First-principles data

crystal	symmetry	functional	mean distance from the Ca site to its 8 nearest neighbours [Å]
CaGe3Te4	#6	hybrid DFT (HSE06)	3.300